formula & system & functional & remark & result \\
\hline
Ge(SiH$_3$)(OH)$_2$-SiH$_3$ + H$_2$O$_2$ reaction in water (Ge–Si bond oxidation, cluster model of SiGe) & 2 further explicit waters, etchant at 1 mol/L, an alternative to the lowest path found, multistep oxidation & r²SCAN-D4/SMD//B3LYP-D4 & this method missed its lab check; ωB97M-V's barriers for Ge and SiGe are far above those from measured etch rates & ΔG‡ at 25 °C (maximum rise in G from the reactants or any prior minimum) 65.5 kJ mol⁻¹ \\
gas-phase reaction Cu(dmap)2 → Cu(CH3N(CH2)CH2CH(CH3)O) + Hdmap & Hdmap: 1-dimethylamino-2-propanol, dmap: 1-dimethylamino-2-propoxide & transition-state theory on r²SCAN-D4//PBE0-D3(BJ) with Lindemann falloff & the same calculation in ωB97M-V missed its lab check on main-group rates; the saddle lies below the separated products & log10 of the pressure-dependent rate constant in s⁻¹ at 300 °C and 100 Pa of N$_2$ -3.4 \\
amorphous-phase InGaZnO$_4$ & O atom (bonded to 2 Ga and 1 Zn; 3.10 Å from the defect) at interstitial H (charge -1; as a hydroxyl; nearest metals Ga at 2.4 Å, Zn at 2.7 Å, In at 2.7 Å, Ga at 2.9 Å and Ga at 3.0 Å) & LAK on r²SCAN geometries & such values missed their lab check; a learned potential made the glass; metals trap two of the electrons, and in HSE06 such forms are almost never as stable as charge +1; includes a lasting rearrangement of the glass & ¹⁷O quadrupole coupling constant (C_Q) 5.54 MHz \\
an isolated pair of neutral Mg and Y atoms & lowest electronic state found, head-on collision, by centre-of-mass energy & scalar-relativistic CCSD(T) & not checked against measurements; less sure, as one determinant describes the pair poorly & distance of closest approach r$_0$ at E = 1 eV 2.523 Å; distance of closest approach r$_0$ at E = 3 eV 2.120 Å; distance of closest approach r$_0$ at E = 10 eV 1.681 Å \\